DFT results

CaPoO3 (Pna21) by DFT-r2SCAN -> formation enthalpy -2.01 eV atom⁻¹
HgIn$_{2}$Te$_{2}$ (P2$_{1}$/m) by r2SCAN+rVV10 -> formation enthalpy -0.27 eV atom⁻¹
Bi2MgTe4 (C2/m) by r2SCAN+rVV10 -> formation enthalpy -0.46 eV atom⁻¹
Nb$_{3}$Pd (Pm-3n) by DFT-r2SCAN -> formation enthalpy -0.16 eV atom⁻¹
hexagonal Mn$_{3}$Ge (P6$_{3}$/mmc) by DFT-r2SCAN -> formation enthalpy -0.12 eV atom⁻¹
C$_{3}$HB$_{2}$N$_{2}$ (P-3m1) by r2SCAN+rVV10 -> formation enthalpy -0.71 eV atom⁻¹
Tm2SiO5 (C2/c) by DFT-HSE06 -> formation enthalpy -3.56 eV atom⁻¹
AlTi$_{15}$O$_{32}$ (Fmmm) by r2SCAN+U -> formation enthalpy -3.24 eV atom⁻¹
NaCa$_{2}$NTe (Imma) by HSE06+D3 -> formation enthalpy -1.18 eV atom⁻¹
silicon disulfide (C2/c) by r2SCAN+rVV10 -> formation enthalpy -0.75 eV atom⁻¹; vs experiment: SiS2 (Ibam): formation enthalpy = -250.6 kJ/mol, or -0.8658 eV/atom (298 K)
MgGaAlO$_{4}$ (Imma) by DFT-r2SCAN -> formation enthalpy -2.81 eV atom⁻¹
Th2PO2 (P-3m1) by DFT-PBEsol -> formation enthalpy -2.97 eV atom⁻¹
Ag$_{2}$SO$_{2}$ (P2$_{1}$3) by DFT-r2SCAN -> formation enthalpy -0.69 eV atom⁻¹
Ti$_{12}$Ta$_{6}$Sn$_{5}$C$_{12}$Sb$_{4}$ (P-62m) by DFT-r2SCAN -> formation enthalpy -0.71 eV atom⁻¹
Ba$_{4}$ScZr$_{2}$TaO$_{12}$ (I4/mmm) by DFT-r2SCAN -> formation enthalpy -3.54 eV atom⁻¹
YAl$_{3}$C$_{3}$ (R3m) by DFT-r2SCAN -> formation enthalpy -0.42 eV atom⁻¹
CsPt$_{2}$Ge$_{2}$ (I4/mmm) by DFT-r2SCAN -> formation enthalpy -0.50 eV atom⁻¹
Fe$_{4}$GaB$_{4}$ (Immm) by DFT-r2SCAN -> formation enthalpy -0.19 eV atom⁻¹
Co$_{5}$AlB$_{4}$ (Pmmm) by DFT-r2SCAN -> formation enthalpy -0.17 eV atom⁻¹
Sr$_{2}$LaAlO$_{5}$ (C2) by DFT-HSE06 -> formation enthalpy -3.11 eV atom⁻¹
Mo₁₇TcS₃₆ (Amm2) by r2SCAN+rVV10 -> formation enthalpy -0.96 eV atom⁻¹
W$_{5}$Re$_{2}$C$_{7}$ (Amm2) by DFT-PBEsol -> formation enthalpy -0.17 eV atom⁻¹
LiSrAs (Pnma) by DFT-r2SCAN -> formation enthalpy -1.21 eV atom⁻¹
Lu$_{7}$GeNb$_{7}$WO$_{32}$ (P2) by DFT-r2SCAN -> formation enthalpy -3.22 eV atom⁻¹
Na2TlInS4 (P2/m) by DFT-r2SCAN -> formation enthalpy -0.89 eV atom⁻¹
Zr$_{2}$FeAl$_{3}$ (R-3m) by DFT-r2SCAN -> formation enthalpy -0.50 eV atom⁻¹
NaInI3 (R-3) by r2SCAN+rVV10 -> formation enthalpy -0.92 eV atom⁻¹
Pt2AgB (P63/mmc) by DFT-r2SCAN -> formation enthalpy -0.15 eV atom⁻¹
CsTa₃W₆Si₁₈N₃₆ (P6̄m2) by DFT-r2SCAN -> formation enthalpy -1.15 eV atom⁻¹
Zn$_{3}$Al$_{2}$S$_{6}$ (C2) by DFT-r2SCAN -> formation enthalpy -1.10 eV atom⁻¹
Sm$_{2}$MgGe$_{2}$ (Cmmm) by DFT-r2SCAN -> formation enthalpy -0.83 eV atom⁻¹
cristobalite-type BAsO4 (I-4) by DFT-r2SCAN -> formation enthalpy -1.82 eV atom⁻¹